First-principles data

1. Cr$_{2}$S$_{3}$ (space group P2$_{1}$/m): r²SCAN magnetic moment 0.00 μB/atom
2. MgFe$_{6}$Al$_{6}$ (space group Immm): r²SCAN magnetic moment 0.00 μB/atom
3. UNp$_{5}$S$_{6}$ (space group C2/m): r²SCAN magnetic moment 0.00 μB/atom
4. Sr$_{3}$Ga$_{2}$Si (space group Pnma): r²SCAN magnetic moment 0.03 μB/atom
5. Hf$_{3}$Co$_{2}$NiGa$_{3}$ (space group P$\bar{6}$2m): r²SCAN magnetic moment 0.00 μB/atom
6. MnInAlS$_{4}$ (space group I$\bar{4}$): r²SCAN magnetic moment 0.00 μB/atom
7. SrHf$_{2}$F$_{11}$ (space group Ibam): r²SCAN magnetic moment 0.07 μB/atom
8. RbNiCrCl$_{6}$ (space group P312): r2SCAN+U+rVV10 magnetic moment 0.11 μB/atom
9. Tl2Cu2PuS4 (space group C2/m): r²SCAN magnetic moment 0.00 μB/atom
10. Pd3Pt (space group I4/mmm): r²SCAN magnetic moment 0.45 μB/atom
11. FeRuRhGe (space group F$\bar{4}$3m): r²SCAN magnetic moment 1.16 μB/atom
12. NiFePa$_{2}$O$_{8}$ (space group I$\bar{4}$): r2SCAN+U magnetic moment 0.17 μB/atom
13. VNi$_{5}$ (space group Cmmm): r²SCAN magnetic moment 0.07 μB/atom
14. LiAcNp$_{2}$N$_{4}$ (space group Cmcm): r²SCAN magnetic moment 0.00 μB/atom
15. CuMn$_{2}$InSe$_{4}$ (space group I$\bar{4}$2m): r2SCAN+rVV10 magnetic moment 0.00 μB/atom
16. RhPd6Cu (space group P4/mmm): r²SCAN magnetic moment 0.42 μB/atom